GaN (gallium nitride), tin-on-gallium substitution (Sn_Ga), on 1 of 18 sublattice sites by LDA → calculated width of the largest electronic gap close to EF 1.586 eV, calculated E_gap (HOMO-LUMO) 0.000 eV [measured: undoped GaN (2H, P63mc): band gap = 3.4 eV]
ZnTe (R3m), Cl substituting for Te, under +2% of biaxial strain in the (111) plane, 6.25% Cl by PBE+D3 → calculated width of the largest electronic gap close to EF 0.819 eV, calculated E_gap (HOMO-LUMO) 0.000 eV [measured: undoped ZnTe (phase not stated): band gap = 2.26 eV (300 K, direct; zincblende and wurtzite not distinguished)]
cotunnite-type CaH2 (Pnma), Bi substituting for Ca, 1 in 8 by r2SCAN → calculated width of the largest electronic gap close to EF 1.674 eV, calculated E_gap (HOMO-LUMO) 0.000 eV
Ga5AlN6 (P3m1) by HSE06@PBE → calculated width of the largest electronic gap close to EF 3.491 eV, calculated E_gap (HOMO-LUMO) 3.491 eV
HfTiCl8 (P2), Se substituting for Cl (site 4 of 4), 1 in 24 by optB88-vdW → calculated width of the largest electronic gap close to EF 1.032 eV, calculated E_gap (HOMO-LUMO) 0.609 eV
alpha-AgCuPO4 by PBEsol+D3(BJ) → calculated width of the largest electronic gap close to EF 1.428 eV, calculated E_gap (HOMO-LUMO) 0.070 eV
Mg3P2 (magnesium phosphide) (Pn-3m, #224), selenium-on-phosphorus substitution (Se_P), 25% Se-doped by r2SCAN → calculated width of the largest electronic gap close to EF 1.003 eV, calculated E_gap (HOMO-LUMO) 0.000 eV [measured: undoped Mg3P2 (Ia-3): band gap = 1.6 eV (approximate value)]
Y2TaNbO8 (C2), neutral Y vacancy (site 1 of 2), 24-atom cell by PBEsol (remark: doubtful) → calculated width of the largest electronic gap close to EF 3.044 eV